Simulation summary

formula  system  functional  result
[Cu(C2HO4)(H2O)5]⁺(aq)  octahedral, doublet, ligand bound by 1 carboxyl O, protonated at carboxyl O; ligand, in any protonation state: oxalate  B3LYP-D4/C-PCM with 12 explicit outer waters  mean length of the Cu–O bonds to the ligand's carboxyl donors 1.993 angstrom; average Cu–OH₂ bond length 2.179 angstrom; hydrogen-bond number N_HB (donor: solute, acceptor: outer waters) 9; n_HB accepted from outer-shell waters 6
monoanion [Cu(C2H3O2)(OH)]⁻ in water solution  linear, singlet, ligand bound by 1 carboxyl O; ligand, in any protonation state: acetate  B3LYP-D4/C-PCM with 12 explicit outer waters  mean length of the Cu–O bonds to the ligand's carboxyl donors 1.890 angstrom; Cu–O(H) bond length (avg.) 1.856 angstrom; hydrogen-bond number N_HB (donor: solute, acceptor: outer waters) 1; n_HB accepted from outer-shell waters 6
aqueous [Cu(C6H5O7)(H2O)]²⁻  roughly tetrahedral, singlet, ligand bound by 1 alcohol OH and 2 carboxyl O, protonated at coordinated alcohol O; ligand, in any protonation state: citrate  B3LYP-D4/C-PCM with 12 explicit outer waters  mean length of the Cu–O bonds to the ligand's carboxyl donors 2.154 angstrom; mean bond length from Cu to the ligand's alcohol OH 2.245 Å; average Cu–OH₂ bond length 1.990 angstrom; hydrogen-bond number N_HB (donor: solute, acceptor: outer waters) 1; n_HB accepted from outer-shell waters 9
monoanion [Cu(C2O4)(OH)(H2O)2]⁻ in water solution  square pyramidal, doublet, ligand bound by 2 carboxyl O; ligand, in any protonation state: oxalate  B3LYP-D4/C-PCM with 12 explicit outer waters  mean length of the Cu–O bonds to the ligand's carboxyl donors 1.998 angstrom; Cu–O(H) bond length (avg.) 1.935 angstrom; average Cu–OH₂ bond length 2.197 angstrom; hydrogen-bond number N_HB (donor: solute, acceptor: outer waters) 5; n_HB accepted from outer-shell waters 7
aqueous [Cu(C2H4NO2)(H2O)4]⁺  octahedral, doublet, ligand bound by 1 amine N and 1 carboxyl O; ligand, in any protonation state: glycinate  B3LYP-D4/C-PCM with 12 explicit outer waters  mean length of the Cu–O bonds to the ligand's carboxyl donors 1.970 angstrom; mean copper–amine nitrogen bond length 2.016 angstrom; average Cu–OH₂ bond length 2.261 angstrom; hydrogen-bond number N_HB (donor: solute, acceptor: outer waters) 8; n_HB accepted from outer-shell waters 6
[Cu(C3H2O4)(OH)]²⁻ dianion in the aqueous phase  linear, singlet, ligand bound by 1 carboxyl O; ligand, in any protonation state: malonate  B3LYP-D4/C-PCM with 12 explicit outer waters  mean length of the Cu–O bonds to the ligand's carboxyl donors 1.903 angstrom; Cu–O(H) bond length (avg.) 1.873 angstrom; hydrogen-bond number N_HB (donor: solute, acceptor: outer waters) 0.00; n_HB accepted from outer-shell waters 8
aqueous [Cu(C2H2O2S)(H2O)3]  square pyramidal, doublet, ligand bound by 1 carboxyl O and 1 thiol S; ligand, in any protonation state: thioglycolate  B3LYP-D4/C-PCM with 12 explicit outer waters  mean length of the Cu–O bonds to the ligand's carboxyl donors 1.957 angstrom; mean bond length from Cu to the ligand's thiol S 2.295 Å; average Cu–OH₂ bond length 2.166 angstrom; hydrogen-bond number N_HB (donor: solute, acceptor: outer waters) 5; n_HB accepted from outer-shell waters 7